AsSeCl [C2/m], neutral arsenic-on-selenium antisite defect, 36-atom cell by HSE06+D3(BJ) (remark: doubtful: a missing or small moment may come from starting with too little spin, or none) -> calculated widest DOS gap near the Fermi level E<sub>F</sub> 1.320 eV, calculated E<sub>LUMO</sub> − E<sub>HOMO</sub> 0.000 eV
Ba<sub>2</sub>LaCu<sub>5</sub>S<sub>6</sub> [C2/m] by LDA -> calculated widest DOS gap near the Fermi level E<sub>F</sub> 0.806 eV, calculated E<sub>LUMO</sub> − E<sub>HOMO</sub> 0.806 eV
Ga<sub>5</sub>AlN<sub>4</sub>P<sub>2</sub> [P3], neutral vacancy on the phosphorus sublattice (next to 4 Ga), 36-atom cell by LDA -> calculated widest DOS gap near the Fermi level E<sub>F</sub> 0.738 eV, calculated E<sub>LUMO</sub> − E<sub>HOMO</sub> 0.000 eV
Pb<sub>8</sub>S<sub>3</sub>Se<sub>3</sub>Te<sub>2</sub> [Pm], neutral interstitial fluorine atom, 32-atom cell by r2SCAN+rVV10 -> calculated widest DOS gap near the Fermi level E<sub>F</sub> 0.704 eV, calculated E<sub>LUMO</sub> − E<sub>HOMO</sub> 0.000 eV